Calculated properties

Q: What does r2SCAN+rVV10 give for LiYSe₂ (space group R3̄m)?
A: The magnetic moment is 0.00 μB per atom.

Q: What does DFT (r2SCAN) give for NaBeN (space group Cmce)?
A: The low-frequency dielectric constant is 8.7.

Task: estimate the DFT (r2SCAN) result for LiGaS2 (space group Pna21).
Answer: ω_max(Γ) without LO-TO splitting 401 cm^-1, wavenumber of the most intense Raman band in the 120–400 cm⁻¹ region 278 cm^-1, absolute Raman efficiency of the dominant line in the 120–400 cm⁻¹ window 399.7 10⁻⁹ per cm and steradian, combined scattering efficiency of all Raman peaks from 120 to 400 cm⁻¹ (longitudinal optical phonons omitted) 726.6 10⁻⁹ per cm and steradian and fraction of the full spectrum's integrated Raman intensity due to the strongest line from 120 to 400 cm⁻¹ 53 %

Task: estimate the DFT (r2SCAN) result for KTl₃SnS₃ (space group Cc).
Answer: magnetic moment 0.00 μB per atom

Task: estimate the r2SCAN+rVV10 result for KTl₂BiCl₆ (space group R3̄).
Answer: volumetric mass density 4.42 g/cm³, energy relative to competing phases 47 meV atom⁻¹ and cohesion energy 3.05 eV per atom

Q: What does DFT (r2SCAN) give for Fe₂Se₃ (space group Cc)?
A: The magnetic moment is 0.00 μB per atom.

Q: What does DD-r2SCANH with spin-orbit coupling give for CsGaS2-mC16 (space group C2/c)?
A: The DD-r2SCANH minimum direct gap minus fundamental gap is 0.02 eV.

Q: What does DFT (r2SCAN) give for Ti2Be2AlGe (space group P-6m2)?
A: The volumetric mass density is 4.46 g/cm³, the energy relative to competing phases is 99 meV atom⁻¹, the cohesion energy is 4.45 eV per atom and the density of states at the Fermi level is 0.32 per eV per atom.

Task: estimate the DFT (r2SCAN) result for Tl₂IBr (space group Fm3̄m).
Answer: clamped-ion dielectric permittivity ε(∞) 6.10

Task: estimate the DFT (r2SCAN) result for Th₂RhAu (space group P2₁/m).
Answer: heat of formation -0.84 eV per atom

Q: What does r2SCAN+rVV10 give for 1T-HfS₂ (space group P3̄m1)?
A: The lowest optical phonon frequency at Γ is 158 cm^-1, the ω_max(Γ) with LO–TO splitting is 335 cm^-1 and the mean wavenumber of the polar vibrational modes is 159 cm^-1.

Q: What does r2SCAN+rVV10 give for CdI₃ (space group Pmmn)?
A: The average volume per atom is 42.3 A^3/atom.